First-principles data

At the LDA on r2SCAN+rVV10 geometries level, a free-standing (011) film of 8 cation layers cut from polar orthorhombic (Pca21) HfO2 (polar axis c, with 1 × (OH⁻ added on the positive face and H⁺ added on the negative face) per 37 Å² cell) (remark: not checked against measurements) shows a surface energy σ (mean of both faces, relative to the crystal and free H2O at 0 K) of 1.31 J/m2, an energy with respect to the bulk monoclinic (P21/c) phase and isolated H₂O at 0 K of 427.3 meV per cation and an E(parent bulk) − E(monoclinic P21/c bulk) of 48.6 meV per cation. At the HSE06 on r2SCAN+rVV10 geometries level, a free-standing (101) film of 8 cation layers cut from polar orthorhombic (Pca21) Hf0.5Zr0.5O2 (polar axis c, Hf and Zr in alternate planes, in-plane lattice relaxed, with areas as cut, with 1 × (OH⁻ added on the positive face and H⁺ added on the negative face) per 37 Å² cell) (remark: not checked against measurements) shows a surface energy σ (mean of both faces, relative to the crystal and free H2O at 0 K) of 1.11 J/m2, an energy with respect to the bulk monoclinic (P21/c) phase and isolated H₂O at 0 K of 384.5 meV per cation and an E(parent bulk) − E(monoclinic P21/c bulk) of 66.5 meV per cation. At the one-shot HSE06 on r2SCAN+rVV10 orbitals and geometries level, a freestanding (100)-oriented tetragonal ZrO₂ (P42/nmc) thin film with a thickness of 12 cation layers (indices defined for lattice constants 3.6, 3.6, 5.2 Å, nothing adsorbed) (remark: not checked against measurements) shows a surface energy σ (mean of both faces) of 1.24 J/m2, an energy above the bulk monoclinic (P21/c) polymorph of 337.2 meV per cation and an E(parent bulk) − E(monoclinic P21/c bulk) of 96.6 meV per cation.